First-principles data

We ran PBE on Fe$_{2}$Pt$_{3}$Co$_{3}$ (#115) and found that its density of states within about 0.4 eV of the Fermi level is 0.932 states/eV per atom, its spin polarisation near the Fermi level is -47.44 % and its largest spin moment on one atom is 3.000 μB.
We ran PBEsol on TaV5N6 (P-62m) and found that its density of states within about 0.4 eV of the Fermi level is 0.370 states/eV per atom.
When a neutral Li-on-Ga antisite (Li$_\text{Ga}$) in Li$_{3}$Ga$_{2}$ (#166) (periodic cell with 35 atoms) is calculated with PBEsol, the density of states within about 0.4 eV of the Fermi level is 0.215 states/eV per atom.
When an As dopant on a P site (As$_\text{P}$) (next to 3 Ga and 6 Ta) in TaGaP (#189) (doped with 16.7% arsenic) is calculated with r2SCAN, the density of states within about 0.4 eV of the Fermi level is 0.449 states/eV per atom.